DFT results

Compound; Symmetry; Case; Method; Result
BaPtBiO₆; P312, No. 149; uniaxially strained by +0.5% along [11-20]; v2-sregTM; density of states within about 0.2 eV of the Fermi level 0.872 states/eV per atom
TaNb₃CN₃; P4mm, No. 99; -; vdW-DF3-opt2; density of states within about 0.2 eV of the Fermi level 0.412 states/eV per atom
Ga₃AlN₃Sb; Cm, No. 8; (001) biaxial strain, ε_∥ = +2.4%, ε_⊥ = 0; r2SCAN+D4; "density of states within about 0.2 eV of the Fermi level 0.021 states/eV per atom; energy relative to the unstrained cell 15.31 meV/atom; mean in-plane stress, positive in tension 6.751 GPa"
PdNi₂Sn₄; R-3m, No. 166; -; DFT-PBEsol; "density of states within about 0.2 eV of the Fermi level 0.345 states/eV per atom; shear modulus (Hill average) 49.18 GPa; Young's modulus (Hill average) 128.9 GPa; elastic constant C11 167.6 GPa; elastic constant C12 94.41 GPa; elastic constant C13 75.43 GPa"
AuSn; Pm-3m, No. 221; -; LAK; "density of states within about 0.2 eV of the Fermi level 0.412 states/eV per atom; mean Fermi velocity 13.05 10⁵ m/s"
SrSi2; P63mc; on the lattice of BaSi2; WC; density of states within about 0.2 eV of the Fermi level 0.179 states/eV per atom
TaNb3AsBi3; Pmm2; -2.4% uniaxial strain along [010]; hybrid DFT (HSE06); "density of states within about 0.2 eV of the Fermi level 0.199 states/eV per atom; energy relative to the unstrained cell 4.319 meV/atom; uniaxial stress, positive in tension -2.686 GPa"
infinite-layer LaNiO₂; -; (001) biaxial strain, ε_∥ = -2.4%, ε_⊥ = 0; DFT (r2SCAN); "density of states within about 0.2 eV of the Fermi level 0.130 states/eV per atom; spin polarisation near the Fermi level 50.60 %; largest spin moment on one atom 0.874 μB"
Hf₂InC MAX phase; -; at p = 12 GPa; MS0; density of states within about 0.2 eV of the Fermi level 0.228 states/eV per atom
Sc₂RuIn; P4/mmm, No. 123; at p = 4.5 GPa; DFT (r2SCAN); "density of states within about 0.2 eV of the Fermi level 0.311 states/eV per atom; mean Fermi velocity 6.087 10⁵ m/s"
Ti₄C₃; I4/mmm, No. 139; -; MS1; density of states within about 0.2 eV of the Fermi level 0.355 states/eV per atom
GaSnSb; P-3m1, No. 164; uniaxially strained by +3% along [1-100]; optB86b-vdW; "density of states within about 0.2 eV of the Fermi level 0.058 states/eV per atom; energy relative to the unstrained cell 4.545 meV/atom; uniaxial stress, positive in tension 1.609 GPa"
La2RhSe; R-3m; -; DFT-PBEsol; "density of states within about 0.2 eV of the Fermi level 0.569 states/eV per atom; mean Fermi velocity 4.381 10⁵ m/s; shear modulus (Hill average) 30.21 GPa; Young's modulus (Hill average) 79.67 GPa; elastic constant C11 112.3 GPa; elastic constant C12 46.60 GPa"
SrMgAu₂Ga₂; P-3m1, No. 164; -; rev-vdW-DF2; density of states within about 0.2 eV of the Fermi level 0.375 states/eV per atom
Ti₃TaN; Pm-3m, No. 221; -; N12; "density of states within about 0.2 eV of the Fermi level 0.578 states/eV per atom; shear modulus (Hill average) 86.63 GPa; Young's modulus (Hill average) 225.3 GPa; elastic constant C11 280.2 GPa; elastic constant C12 141.8 GPa; elastic constant C44 100.7 GPa"
LiSrZnF6; P312; +1.5% biaxial strain in the (0001) plane; hybrid DFT (HSE06); "density of states within about 0.2 eV of the Fermi level 0.939 states/eV per atom; energy relative to the unstrained cell 1.553 meV/atom; mean in-plane stress, positive in tension 1.163 GPa"